Simulation summary

* 6H-BaRuO3 in P63/mmc, Mn substituting for Ru (site 2 of 2), 1 in 6: HSE06 (remark: doubtful: it includes the strain energy of another functional's geometry) substitutional energy -4.70 eV
* Zr₆C₃N₂ in C2/m: PBEsol DOS near E_F (about ±0.4 eV) 0.309 states/eV per atom, Voigt–Reuss–Hill shear modulus 147.0 GPa, VRH Young's modulus 357.2 GPa, Hill-averaged Poisson ratio 0.215, polycrystalline longitudinal sound velocity 7.702 km/s, polycrystalline shear wave velocity 4.642 km/s
* Cr-Rh compound CrRh₃ in Pm3̄m, (111)-oriented surface, thickness t = 4.3 Å: LDA (VWN) (remark: doubtful: it includes the strain energy of another functional's geometry) surface energy γ 2.73 J m-2
* Ni-Zn-Al compound Ni₄ZnAl in C2/m, (100)-oriented surface, thickness t = 15.3 Å: HISS work function φ 4.15 eV
* Mg-Ni-Sn compound MgNiSn₂ in Cmmm: r2SCAN DOS near E_F (about ±0.2 eV) 0.309 states/eV per atom, Fermi-surface average of v_F 7.508 10⁵ m/s
* Mg-Pt-Pd compound MgPtPd₄ in Cmmm, (010)-oriented surface, thickness t = 5.8 Å: SOGGA theoretical electronic band gap 0.00 eV
* ordered Mg₀.₅Cd₀.₅Se₀.₅Te₀.₅ in Cc, (010)-oriented surface, thickness t = 4.4 Å: r2SCAN electron affinity χ 3.15 eV
* Sn₃TiSSe₇ in Pm, Sb dopant on a Se site (site 3 of 7), site fraction 1/14: r2SCAN+D3(BJ) (remark: doubtful: a label or description may not fit the structure that was computed) substitutional energy 1.44 eV
* Mg2NbPd3 in P4/mmm: PBEsol c33 159.4 GPa, c44 85.87 GPa, Hill-averaged Poisson ratio 0.304, polycrystalline longitudinal sound velocity 5.068 km/s, polycrystalline shear wave velocity 2.691 km/s, θ_D^el 358.9 K
* Ta-Nb-Al compound Ta₂NbAl₉ in I4/mmm, Pb dopant on an Al site (site 4 of 4), site fraction 1/36: HSE06 DOS near E_F (about ±0.4 eV) 0.110 states/eV per atom
* Y2Se2Te in Immm, (010) surface, 8.4 Å film: PET-OMat-S (machine-learned potential) surface energy γ 0.31 J m-2
* MgIrCoAl in F-43m, (110) surface, 12.6 Å film: PBEsol+DMFT largest long-lived d-shell local moment in the paramagnetic state 1.050 μ_B, largest unscreened (instantaneous) d-shell local moment 1.544 μ_B, effective mass enhancement 2.672